We ran r2SCAN+U on SrUVO$_{6}$ (P312) and found that its density of states effective mass for electrons is 4.7 mₑ, its effective density of states in the conduction band at 300 K is 2.5e+20 cm⁻³, its energy difference from the first conduction band to the next with the same spin is 0.00 eV, its energy of the opposite-spin conduction band minimum above the CBM is 0.25 eV, its m$_{h}$* is 11 mₑ and its valence-band density-of-states effective mass is 8.2 mₑ. We ran r2SCAN+rVV10 on KTlGeSe$_{3}$ (C2/m) and found that its density of states effective mass for electrons is 1.8 mₑ, its effective density of states in the conduction band at 300 K is 5.9e+19 cm⁻³, its energy difference between the first and second conduction bands is 0.66 eV, its m$_{h}$* is 1.2 mₑ, its valence-band density-of-states effective mass is 2.9 mₑ and its hole effective density of states (Nv) at 300 K is 1.2e+20 cm⁻³. When Ac$_{2}$NpO$_{6}$ (Pnnm) is calculated with DFT-r2SCAN, the density of states effective mass for electrons is 8.1 mₑ, the effective density of states in the conduction band at 300 K is 5.8e+20 cm⁻³, the energy difference from the first conduction band to the next with the same spin is 0.00 eV, the energy of the opposite-spin conduction band minimum above the CBM is 0.07 eV, the valence-band density-of-states effective mass is 24 mₑ and the hole effective density of states (Nv) at 300 K is 3e+21 cm⁻³. When Mn5OF11 (P1) is calculated with r2SCAN+U, the density of states effective mass for electrons is 2.9 mₑ, the effective density of states in the conduction band at 300 K is 1.2e+20 cm⁻³, the energy difference from the first conduction band to the next with the same spin is 0.40 eV, the energy of the opposite-spin conduction band minimum above the CBM is 2.28 eV, the m$_{h}$* is 2.2 mₑ and the valence-band density-of-states effective mass is 2.0 mₑ. We ran DFT-r2SCAN on RaRuTeO$_{6}$ (P312) and found that its density of states effective mass for electrons is 28 mₑ, its effective density of states in the conduction band at 300 K is 3.6e+21 cm⁻³, its energy difference from the first conduction band to the next with the same spin is 0.00 eV, its m$_{h}$* is 2.6 mₑ, its valence-band density-of-states effective mass is 5.1 mₑ and its hole effective density of states (Nv) at 300 K is 2.9e+20 cm⁻³. We ran r2SCAN+rVV10 on Rb$_{3}$Ce$_{2}$PuTe$_{6}$ (C2/m) and found that its density of states effective mass for electrons is 8.1 mₑ, its effective density of states in the conduction band at 300 K is 5.8e+20 cm⁻³, its energy difference from the first conduction band to the next with the same spin is 0.04 eV, its energy of the opposite-spin conduction band minimum above the CBM is 0.55 eV, its valence-band density-of-states effective mass is 17 mₑ and its hole effective density of states (Nv) at 300 K is 1.8e+21 cm⁻³. When Ag$_{4}$Hg$_{3}$Sn$_{2}$Se$_{9}$ (P1) is calculated with r2SCAN+rVV10, the density of states effective mass for electrons is 0.15 mₑ, the effective density of states in the conduction band at 300 K is 1.4e+18 cm⁻³, the energy difference between the first and second conduction bands is 0.91 eV, the m$_{h}$* is 1.0 mₑ, the valence-band density-of-states effective mass is 1.6 mₑ and the hole effective density of states (Nv) at 300 K is 5.3e+19 cm⁻³. We ran r2SCAN+rVV10 on Na$_{3}$SrEu$_{2}$Bi$_{3}$ (Amm2) and found that its density of states effective mass for electrons is 0.12 mₑ, its effective density of states in the conduction band at 300 K is 1.1e+18 cm⁻³, its energy difference from the first conduction band to the next with the same spin is 0.32 eV, its m$_{h}$* is 22 mₑ, its valence-band density-of-states effective mass is 10 mₑ and its hole effective density of states (Nv) at 300 K is 8.4e+20 cm⁻³. When Sr$_{2}$CoO$_{2}$Cl$_{2}$ (I4/mmm) is calculated with r2SCAN+U, the density of states effective mass for electrons is 8.6 mₑ, the effective density of states in the conduction band at 300 K is 6.3e+20 cm⁻³, the energy difference from the first conduction band to the next with the same spin is 0.71 eV, the m$_{h}$* is 0.89 mₑ, the valence-band density-of-states effective mass is 3.2 mₑ and the hole effective density of states (Nv) at 300 K is 1.4e+20 cm⁻³. We ran DFT-r2SCAN on RbNpVO$_{6}$ (C2) and found that its density of states effective mass for electrons is 4.9 mₑ, its effective density of states in the conduction band at 300 K is 2.7e+20 cm⁻³, its energy difference from the first conduction band to the next with the same spin is 0.22 eV, its energy of the opposite-spin conduction band minimum above the CBM is 0.41 eV, its valence-band density-of-states effective mass is 27 mₑ and its hole effective density of states (Nv) at 300 K is 3.5e+21 cm⁻³. When YAuOSe (P4/nmm) is calculated with DFT-r2SCAN, the density of states effective mass for electrons is 0.23 mₑ, the effective density of states in the conduction band at 300 K is 2.7e+18 cm⁻³, the energy difference between the first and second conduction bands is 2.55 eV, the m$_{h}$* is 0.71 mₑ, the valence-band density-of-states effective mass is 2.5 mₑ and the hole effective density of states (Nv) at 300 K is 9.7e+19 cm⁻³. We ran DFT-r2SCAN on EuSc₂Se₄ (No. 62) and found that its density of states effective mass for electrons is 0.95 mₑ, its effective density of states in the conduction band at 300 K is 2.3e+19 cm⁻³, its energy difference from the first conduction band to the next with the same spin is 0.08 eV, its valence-band density-of-states effective mass is 39 mₑ, its hole effective density of states (Nv) at 300 K is 6.2e+21 cm⁻³ and its energy offset ΔE to the next same-spin valence band is 0.00 eV. When K4AcPu3O12 (I4/mmm) is calculated with DFT-r2SCAN, the density of states effective mass for electrons is 5.4 mₑ, the effective density of states in the conduction band at 300 K is 3.2e+20 cm⁻³, the energy difference from the first conduction band to the next with the same spin is 0.08 eV, the energy of the opposite-spin conduction band minimum above the CBM is 0.15 eV, the m$_{h}$* is 3.9 mₑ and the valence-band density-of-states effective mass is 5.0 mₑ. We ran DFT-r2SCAN on ZrTi$_{2}$O$_{6}$ (P1) and found that its density of states effective mass for electrons is 8.5 mₑ, its effective density of states in the conduction band at 300 K is 6.2e+20 cm⁻³, its energy difference between the first and second conduction bands is 0.05 eV, its m$_{h}$* is 3.4 mₑ, its valence-band density-of-states effective mass is 3.1 mₑ and its hole effective density of states (Nv) at 300 K is 1.4e+20 cm⁻³. When kieserite-type CoSeO₄·H₂O is calculated with r2SCAN+U, the density of states effective mass for electrons is 0.53 mₑ, the effective density of states in the conduction band at 300 K is 9.8e+18 cm⁻³, the energy difference from the first conduction band to the next with the same spin is 0.22 eV, the m$_{h}$* is 15 mₑ, the valence-band density-of-states effective mass is 13 mₑ and the hole effective density of states (Nv) at 300 K is 1.2e+21 cm⁻³. We ran DFT-r2SCAN on SrMnSbF (P4/nmm) and found that its density of states effective mass for electrons is 3.6 mₑ, its effective density of states in the conduction band at 300 K is 1.7e+20 cm⁻³, its energy difference from the first conduction band to the next with the same spin is 0.00 eV, its m$_{h}$* is 0.55 mₑ, its valence-band density-of-states effective mass is 3.8 mₑ and its hole effective density of states (Nv) at 300 K is 1.9e+20 cm⁻³.